compound	symmetry	case	functional	result
LiK₂AlCl₆	Fm3̄m, No. 225	-	LDA (VWN)	me* 0.52 m₀
Cu₂GeTe₃	Imm2, No. 44	-	PBEsol	calculated band gap Eg 0.00 eV
FePSe	Pmn21	-	PBEsol+DMFT	largest screened d-shell local moment in the paramagnetic phase 0.645 μ_B; maximum short-time (τ = 0) d-shell moment 1.677 μ_B; quasiparticle mass enhancement 2.292
LaYCo	Immm, No. 71	uniaxial [100] strain of +1.6%, laterally clamped	PBEsol	DOS near EF (about ±0.2 eV) 0.970 states/eV per atom; E_strain 1.996 meV atom⁻¹; uniaxial stress σ (positive in tension) 1.554 GPa